Task: estimate the PBE0-D3(BJ) result for the gas-phase reaction CF3Cl → CF3 + Cl.
Answer: C-Cl bond length to the leaving ligand in the reactant 1.755 angstrom, total Wiberg-Mayer bond order to the leaving ligand 1.00, relaxed force constant of the dissociating bond 315 N/m, QTAIM charge of the leaving ligand in the reactant -0.15 e and vertical bond dissociation energy, electronic energy only 367 kJ mol⁻¹

Task: estimate the HSE06-D3(BJ)//r2SCAN+rVV10 result for the reaction BH2* → BH* + H* (decomposition of an adsorbed fragment; the group's H moves to a surface Si atom that is three or more bonds from its site, and its B atom bonds to a surface Si atom that is two bonds from its site) at the two atoms of one dimer (Si-BH2 and Si-H) on otherwise clean silicon (001)-2×1 surface with one carbon atom just beneath the site (2.36 nm² cell) (remark: not checked against measurements; the surface rearranged as it relaxed).
Answer: E_rxn -0.16 eV

Task: estimate the HSE06 result for a vacant O site near the boundary between HfO2/SiO2 and a Si0.5Ge0.5(001) layer constrained to the in-plane Si lattice constant (0.1 Å into the amorphous SiO2 from interface 1, the upper (001) face of Si0.5Ge0.5 against SiO2, at a site bonded to 2 Si) (remark: one site in one model; one charge is only metastable; not converged with the cell's size; this method missed its lab check).
Answer: Et − Ev (-1/-2), Si0.5Ge0.5 0.95 eV, depth of the (-1/-2) level below the Si0.5Ge0.5 conduction band minimum -0.21 eV, thermodynamic charge-state transition energy (-1/-2) measured from the valence band top of amorphous SiO2 5.43 eV, thermodynamic transition level (-1/-2), energy below the conduction band minimum of amorphous SiO2 2.04 eV, thermodynamic charge-state transition energy (-1/-2) measured from the valence band top of amorphous HfO2 4.65 eV and thermodynamic transition level (-1/-2), energy below the conduction band minimum of amorphous HfO2 0.90 eV

Q: What does ωB97M-V//ωB97X-D3(BJ) give for gaseous Se(vinyl)2 (name: divinylselenium) (remark: not checked against measurements)?
A: The vertical ionisation energy (VIE) is 8.12 eV and the adiabatic ionization energy is 7.87 eV.

Task: estimate the PBE0-D3(BJ) result for the gas-phase reaction Si(NHEt)(OMe)3 → Si(NH2)(OMe)3 + C2H4 (remark: not checked against measurements).
Answer: reaction enthalpy change, ΔH_rxn (298 K) 81.5 kJ mol⁻¹ and entropy of reaction, ΔS_rxn (T = 298 K, P = 1 bar) 165 J/(mol K)

Q: What does rev-vdW-DF2//r2SCAN+rVV10 give for the reaction C4H10O3P* + H2O → BuPO3H2 + OH* at a full inhibitor layer of butylphosphonic acid (bound by BuPO3H2 + OH* → PC4H10O3* + H2O; 4.5 per nm²) on hydroxylated monoclinic ZrO2 (-111) surface with a bridging OH density of 4.5 nm⁻² (1.33 nm² cell) (remark: r2SCAN+rVV10 missed its lab check on layers' densities and losses; a higher saddle may lie on the way; the reference surface relaxed to a lower form)?
A: The Ea from the adsorbed state is 0.71 eV and the ETS relative to the separated reactants is 0.35 eV.

Task: estimate the r2SCAN on HSE06 geometries result for a C–Ge defect pair (C_{Si}–Ge_{Si}) in alpha-quartz O2Si (P3_221) (charge -1, spin 1/2, about C1 symmetry, nucleus: O with 1 Si at 1.60 Å and 1 Ge at 1.90 Å, 1.9 Å from the atom with the most spin) (remark: this charge is never the stable one).
Answer: spin-up minus spin-down electron count in the atom's Voronoi cell 0.182 electrons

Task: estimate the PBE0-D3(BJ)/SMD//B3LYP-D4 with no outer waters and a literature proton hydration energy result for the reaction [Zr(OH)4(H2O)2] + NCS⁻ + H⁺ ⇌ [Zr(NCS)(OH)3(H2O)2] + H2O in aqueous solution (ligand, in any protonation state: thiocyanate) (remark: not checked against measurements, and ωB97M-V/SMD's mean absolute error on binding constants is 8.1 log units).
Answer: base-10 logarithm of the equilibrium constant at 25 °C 11.7

Q: What does CCSD(T)//ωB97X-D3(BJ) give for the metathesis reaction Si(CH3)4 + AlH3 → SiH(CH3)3 + AlH2(CH3) in the gas phase (remark: not checked against measurements)?
A: The enthalpy of activation at 298 K (singlet pathway, from separated reactants) is 93.4 kJ mol⁻¹.

Task: estimate the scalar-relativistic r2SCAN result for a free pair of neutral rhodium and barium atoms (lowest electronic state found, classical scattering by the repulsive part of the potential, by centre-of-mass energy) (remark: not checked against measurements).
Answer: cross section for momentum transfer at an energy of 100 eV 5.11 Å², cross section for momentum transfer at an energy of 300 eV 3.47 Å², cross section for momentum transfer at an energy of 1000 eV 2.00 Å² and cross section for momentum transfer at an energy of 3000 eV 1.09 Å²

Q: What does r2SCAN on r2SCAN+rVV10 geometries give for a free-standing wurtzite (P6_3mc) AlN(10-10) slab with 6 cation layers (2×1 cell, with 4 H2O taken up on each face per 31 Å² cell) (remark: not checked against measurements; sensitive to the arrangement of H)?
A: The magnitude of the vacuum-level offset between the two faces is 0.00 eV.

Task: estimate the PBEsol ΔSCF on r2SCAN+rVV10 geometries result for an F atom (bonded to Ge, and to Cu of the surface; F-Ge 1.97 Å, F-surface Cu 2.01 Å; one of 2 alike) of intact adsorbed GeF4 on bare Cu(111) (coverage 1.14 per nm²) (remark: its lab check passed, but had no case like this; at best metastable, as a reacted form is lower).
Answer: EB(F 1s) (EF = 0, calibrated to one experimental line) 683.01 eV

Q: What does r²SCAN give for wurtzite GaN containing 8.33 at.% gadolinium relative to total cations (stress-free, one quasi-random Ga44Gd4N48 cell, single domain) (remark: not checked against measurements)?
A: The e33 is 0.98 C/m², the e31 is -0.46 C/m², the e15 is -0.29 C/m² and the effective piezoelectric stress coefficient e31,f of a clamped film is -0.77 C/m².

Task: estimate the r2SCAN+rVV10 + harmonic transition-state theory on rescaled r2SCAN geometries and vibrations result for interstitial C (C_{i}) diffusion in NZr (Fm-3m) (at rest C takes a site of N and pushes that atom out, under 1 bar each of CH4 and H2, as if the solution stayed dilute and no compound formed) (remark: not checked against measurements).
Answer: base-10 logarithm of the permeability in atoms per meter per second at 100 °C -67.7, base-10 logarithm of the permeability in atoms per meter per second at 400 °C -25.1 and base-10 logarithm of the permeability in atoms per meter per second at 800 °C -5.1

Q: What does transition-state theory with Eckart tunneling on PBE0-D3(BJ)//ωB97X-D3(BJ) give for the gas-phase reaction Si(OCH3)3(CH2CH2CH3) + Si(NH2)4 → Si(NH2)(OCH3)2(CH2CH2CH3) + Si(NH2)3(OCH3) (second reactant: a molecular model of an amino group; surface modeled: silicon nitride) (remark: not checked against measurements; a lower saddle may exist)?
A: The log10 k_HPL at 100 °C (k in cm³/molecule/s) is -28.1, the log10 k_HPL at 200 °C (k in cm³/molecule/s) is -25.9, the log10 k_HPL at 300 °C (k in cm³/molecule/s) is -24.4 and the log10 k_HPL at 400 °C (k in cm³/molecule/s) is -23.3.

Q: What does r²SCAN give for an In atom (bonded to 4 O; 3.80 Å from the defect) at interstitial H (charge +1; as a hydroxyl; nearest metals Ga at 2.4 Å, Ga at 2.5 Å, In at 2.7 Å, Ga at 2.8 Å and In at 3.5 Å) in amorphous InGaZnO4 with a low mass density of 5.53 g cm⁻³ (remark: not checked against measurements; a learned potential made the glass; without the cell's charged background, about 0.2 eV higher per unit of positive charge; with the core hole its sign may differ)?
A: The ΔEB(In 1s, initial state) with respect to the pristine-film In average is 0.11 eV and the In 1s binding energy shift in the initial-state approximation, relative to the same atom without the defect is 0.13 eV.

Task: estimate the DD-PBE0 on HSE06 geometries result for a vacancy of Ge in α-quartz GeO2 (P3121) (charge -3, spin 1/2, about C1 symmetry, nucleus: O with 1 Ge at 1.77 Å, with the most spin) (remark: this charge is never the stable one).
Answer: isotropic ¹⁷O HFCC -40.2 MHz, anisotropic ¹⁷O hyperfine coupling constant b (A∥ = a + 2b) -139 MHz, oxygen-17 quadrupole coupling constant (QCC) -15.0 MHz and spin-up minus spin-down electron count in the atom's Voronoi cell 0.973 electrons

Task: estimate the ωB97M-V//ωB97X-D3(BJ) result for gaseous W(HCOO)Cl4.
Answer: ground-state spin multiplicity 2

Task: estimate the r2SCAN+rVV10 result for NEt3 adsorbed on Ru(0001), with a quarter layer of O in hcp hollows (2×2) (coverage 0.99 per nm², intact).
Answer: total Bader charge summed over the adsorbate atoms, net of nuclear charge 0.23 e and adsorbate-induced work function change -1.08 eV

Task: estimate the r2SCAN molecular dynamics result for one impact of a neutral 14 eV Ar atom on graphite(0001) (incident at 60° from the normal, on a line that passes 1.79 Å from C at the top and 1.37 Å from C at the top, slab at 0 K, depths below the host's highest atom, negative above it) (remark: one trajectory, not a mean).
Answer: kinetic energy (KE) of the bombarding particle after 51.3 fs 9.79 eV, kinetic energy (KE) of the bombarding particle after 70.5 fs 9.40 eV, kinetic energy (KE) of the bombarding particle after 89.7 fs 9.52 eV, kinetic energy (KE) of the bombarding particle after 118.4 fs 9.55 eV and kinetic energy (KE) of the bombarding particle after 137.6 fs 9.55 eV

Q: What does PBE0-D3(BJ)//ωB97X-D3(BJ) give for the gas-phase dissociative electron attachment e⁻ + tmeda → CH3NCH2CH2N(CH3)2⁻ + CH3 (parent molecule: tetramethylethylenediamine) (remark: not checked against measurements)?
A: The thermodynamic threshold energy at 0 K is 2.50 eV.

Q: What does optB88-vdW//rev-vdW-DF2 give for decomposition of adsorbed Mo(CO)3 to adsorbed Mo(CO)2 and adsorbed CO on the Mo(111) surface (remark: the same calculation in rev-vdW-DF2 missed its lab check)?
A: The activation energy (Ea) relative to the adsorbed reactant state is 0.32 eV.

Task: estimate the transition-state theory on rev-vdW-DF2//r2SCAN+rVV10 result for the reaction HfCl4 → HfCl3* + Cl* at a full inhibitor layer of (dimethylamino)trimethylsilane (bound by SiMe3(NMe2) → SiC5H14N* + ½ H2; 2.0 per nm²) on bare tungsten(110) (1.48 nm² cell, gas at 10 Pa) (remark: not checked against measurements; from a constrained structure, not a true saddle; the inhibitors move aside, over an unknown barrier; the rate leaves out the wait in a deeper state, so may be far too fast; the top may be a constrained point on the way into the layer; with estimated vibrations).
Answer: log10 of the surface reaction rate constant relative to the adsorbed state, k in s⁻¹, T = 250 °C 7.4

Q: What does RPBE//rev-vdW-DF2 give for SiI on Si-terminated C54 TiSi2(111) with 17.6 preadsorbed Si atoms per nm² (1.36 nm² cell) (remark: the same calculation in rev-vdW-DF2 missed its lab check on clean surfaces; the surface itself rearranges; the layer rearranges into a lower form than its reference; the layer has a lower arrangement that the search missed; the search may have missed a lower arrangement of the layer)?
A: The formation energy relative to SiH4(g), HI(g) and H2(g) is -1.24 eV and the change in adsorption energy relative to the clean surface (positive = weaker binding) is -0.72 eV.

Task: estimate the PBE0-D3(BJ)//ωB97X-D3(BJ) result for the gas-phase ligand exchange Ga(CH3)3 + Zn(C2H5)2 → Ga(C2H5)(CH3)2 + Zn(C2H5)(CH3) (remark: not checked against measurements).
Answer: enthalpy change from reactants to products at 298 K -5.9 kJ mol⁻¹

Q: What does PBE0-D3(BJ)//ωB97X-D3(BJ) give for the gas-phase dissociative electron attachment e⁻ + BMe2(AsH3) → BMe2⁻ + AsH3 (remark: not checked against measurements; the neutral has a lower form)?
A: The thermodynamic threshold energy at 0 K is 0.73 eV.

Q: What does LDA give for PbHfO3 in its perovskite form (stress-free, space group R3c, pseudocubic axes a ≤ b ≤ c) (remark: the same calculation in r2SCAN+rVV10 missed its lab check; the cell is polar, so this may be a frozen ferroelectric's response)?
A: The wavenumber of the soft transverse optical phonon polarised along a is 58 1/cm, the b-axis soft-mode frequency is 58 1/cm, the ω_soft (E ∥ c) is 58 1/cm, the fractional soft-mode contribution to ε_ion along a is 0.22, the b-axis soft-mode contribution normalized to the b-axis ionic dielectric constant is 0.22 and the soft-mode share of the c-axis lattice permittivity is 0.30.

Q: What does PBEsol give for a Ga-on-B substitution in zinc-blende BP (F-43m) (neutral)?
A: The distance between Ga and its 4 nearest P neighbours is 2.19 angstrom and the radial force constant kr between Ga and each of its 4 nearest P neighbours is 13.2 eV/Å².

Task: estimate the r2SCAN+rVV10 result for the reaction RuCp2 → C10H9Ru* + H* (by C-H scission, on the surface's metal atoms; RuCp2 = bis(cyclopentadienyl)ruthenium) at a full inhibitor layer of pyridine (bound by pyridine → C5H4N* + ½ H2; 4.5 per nm²), less one molecule per cell, on TiN(100) (clean surface) (1.78 nm² cell) (remark: not checked against measurements; other bonds change too; the inhibitors move aside, over an unknown barrier).
Answer: adsorbed-product state energy with respect to the isolated reactants 1.23 eV

Q: What does ωB97M-V//ωB97X-D3(BJ) give for gaseous Zn(tBu) (name: (tert-butyl)zinc)?
A: The energy change of the cation on relaxation from the neutral geometry is -0.15 eV and the energy of the optimised anion relative to the vertically formed anion is -0.02 eV.

Q: What does RPBE give for interstitial Al in Al2Y (Fd-3m) (remark: not checked against measurements)?
A: The effective formation energy at 300 °C and exact stoichiometry is 3.58 eV.

Q: What does HSE06 ΔSCF on r2SCAN+rVV10 geometries give for a surface Al atom (bonded to 3 O, and to O of the adsorbate; 0.4 Å above the adsorbate-free surface's top heavy atom) beside reacted CF3COOH (split into C2F3O2 (on Al) and H (on O)) on clean α-Al2O3(0001) (coverage 0.73 per nm²) (remark: its lab check passed, but had no case like this; other products may be lower)?
A: The XPS chemical shift of Al 2p3/2 from the substrate component is -0.13 eV.